ZrHfCN [P2₁/m, #11], (010) slab, 8.1 Å thick film
functional: GGA-PBEsol
average nearest-neighbor distance: 2.183 Å
film thickness (nucleus to nucleus): 6.455 Å
min. internuclear distance: 2.117 Å

MnTe₂ [Pa-3, #205], (001) slab, 9.6 Å thick film
functional: GGA-PBE
average nearest-neighbor distance: 2.705 Å
film thickness (nucleus to nucleus): 8.626 Å
min. internuclear distance: 2.684 Å

Hf2PbSi [Pmn21], (100) surface, 5.9 Å film
functional: GGA-PBE
average nearest-neighbor distance: 2.769 Å
film thickness (nucleus to nucleus): 5.250 Å
min. internuclear distance: 2.676 Å

AlInCdO₄ [R3m, #160], (11-20) slab, 8.3 Å thick film
functional: GGA-PBEsol
average nearest-neighbor distance: 1.969 Å
film thickness (nucleus to nucleus): 7.290 Å
min. internuclear distance: 1.780 Å

TaTiSi₄ [Amm2, #38], (010) slab, 3.5 Å thick film
functional: GGA-PBEsol
average nearest-neighbor distance: 2.469 Å
film thickness (nucleus to nucleus): 3.270 Å
min. internuclear distance: 2.368 Å

L12 PtNi3 [Pm-3m], (111) surface, 6.3 Å film
functional: GGA-PBE
average nearest-neighbor distance: 2.541 Å
film thickness (nucleus to nucleus): 4.207 Å
min. internuclear distance: 2.525 Å

ordered Sn₀.₅Si₀.₅O₂ [Cmmm, #65], (010) slab, 12.9 Å thick film
functional: r²SCAN
average nearest-neighbor distance: 1.844 Å
film thickness (nucleus to nucleus): 12.10 Å
min. internuclear distance: 1.740 Å

B2 TiRu [Pm-3m, #221], (110) slab, 8.7 Å thick film
functional: GGA-PBE
average nearest-neighbor distance: 2.600 Å
film thickness (nucleus to nucleus): 6.524 Å
min. internuclear distance: 2.537 Å

SnSi₂CGe₂ [Imm2, #44], (010) slab, 3.8 Å thick film
functional: GGA-PBEsol
average nearest-neighbor distance: 2.276 Å
film thickness (nucleus to nucleus): 2.993 Å
min. internuclear distance: 1.934 Å

ScInGa2O6 [P-3m1], (10-10) surface, 11.5 Å film
functional: GGA-PBEsol
average nearest-neighbor distance: 1.962 Å
film thickness (nucleus to nucleus): 10.91 Å
min. internuclear distance: 1.815 Å

PdNiGe2 [Pmn21], (100) surface, 5.3 Å film
functional: r²SCAN
average nearest-neighbor distance: 2.358 Å
film thickness (nucleus to nucleus): 3.535 Å
min. internuclear distance: 2.301 Å

AlIn₂P₂As [Imm2, #44], (100) slab, 8.3 Å thick film
functional: GGA-PBE
average nearest-neighbor distance: 2.449 Å
film thickness (nucleus to nucleus): 6.812 Å
min. internuclear distance: 2.339 Å